According to TASK, H_i near the interfaces of Hf0.5Zr0.5O2 with a SiO2 interlayer on Si(001) (0.6 Å on the SiO2 side of interface 2, the first interface of SiO2 with Hf0.5Zr0.5O2, bonds to 1 O (q = +1), to 1 Hf (q = -1)) (remark: one site in one model; one charge is only metastable; the H stays a proton, with its electrons on the stack's own atoms; the same calculation in HSE06 missed its lab check) has an E(+1/0) − EV, with EV of Si of 1.19 eV. According to r2SCAN meta-GGA, O interstitial near the Si(001) interface with HfO2 (0.9 Å into the amorphous HfO2 from interface 2, the lower (001) face of Si against HfO2, bonded to 1 Hf + 1 Si at charge 0, bonded to 1 Hf + 1 Si at charge -2) (remark: one site in one model; one charge is only metastable; the glass itself may hold the carrier; the defect moves or rebonds away from this site; the same calculation in HSE06 missed its lab check) has an E(0/-2) − EV, with EV of Si of 1.46 eV. At the r2SCAN meta-GGA level, interstitial H near the interface of Si2N2O on Si(001) (2.7 Å into the Si from interface 1, bonded to 1 N at charge +1, bonded to 1 Si at charge -1) (remark: one site in one model; one charge is only metastable; its depth differs with its charge; the same calculation in HSE06 missed its lab check) shows an E(+1/0) − EV, with EV of Si of 0.89 eV. At the r2SCAN meta-GGA level, a near-interface B–H complex (B on the Si site) in Si4O5N2/Si(001) (depth in Si = 3.5 Å, relative to interface 1) (remark: one site in one model; one charge is only metastable; the same calculation in HSE06 missed its lab check) shows an E(0/-1) − EV, with EV of Si of 1.07 eV. According to HISS, Si3N4/Si(111) interface with a nearby nitrogen vacancy (site in the amorphous Si3N4 film, 1.2 Å off interface 1, CN = 3 (Si)) (remark: one site in one model; the defect moves or rebonds away from this site; the same calculation in HSE06 missed its lab check) has an E(+1/-1) − EV, with EV of Si of 1.13 eV. According to HISS, the H interstitial near the SiO2/Si(001) interface (model 2) (0.1 Å into Si, measured from interface 1, 2 Si bonds (q = +1), 1 Si bonds (q = -1)) (remark: one site in one model; a metastable level in HSE06; includes a wider rearrangement of the stack; its rebonding leaves an atom further out short of a bond; its depth differs with its charge; the same calculation in HSE06 missed its lab check) has an E(+1/0) − EV, with EV of Si of 1.03 eV. At the HISS level, an O vacancy near the interface of HfO2/SiO2 on Si(001) (model 2) (a-HfO2 region, 0.3 Å from interface 3 (second interface of SiO2 with HfO2), 3-fold coordinated to Hf) (remark: one site in one model; one charge is only metastable; the glass itself may hold the carrier; the defect moves or rebonds away from this site; not converged with the cell's size; a lower structure may be missing; the same calculation in HSE06 missed its lab check) shows an E(+2/0) − EV, with EV of Si of 2.10 eV. At the HSE06 hybrid DFT level, an O vacancy near the interfaces of ZrO2 over SiO2 on Si(001) (0.8 Å into amorphous SiO2 from interface 3 (second SiO2/ZrO2 interface), site bonded to 1 Si and 2 Zr) (remark: one site in one model; a nearby site is lower; a lower state of another sort isn't counted; not converged with the cell's size; this method missed its lab check) shows an E(+2/0) − EV, with EV of Si of 0.38 eV, a trap depth below the Si conduction band, +2/0 transition of 0.74 eV, a thermodynamic charge-state transition energy (+2/0) measured from the valence band top of amorphous ZrO2 of 3.68 eV, a separation between the amorphous ZrO2 conduction-band edge and the +2/0 trap level, EC − Et of 1.38 eV, a thermodynamic charge-state transition energy (+2/0) measured from the valence band top of amorphous SiO2 of 4.22 eV and a separation between the amorphous SiO2 conduction-band edge and the +2/0 trap level, EC − Et of 3.25 eV.